## LiSi2P3 [Imm2, No. 44]
PBEsol+D3(BJ) results
arithmetic mean of the Voigt and Reuss shear moduli: 29.39 GPa
Young's modulus E in the Hill approximation: 77.65 GPa
VRH Poisson's ratio: 0.321
polycrystalline longitudinal sound velocity: 6.878 km s⁻¹
polycrystalline transverse sound velocity: 3.532 km s⁻¹
θD from elastic constants: 446.7 K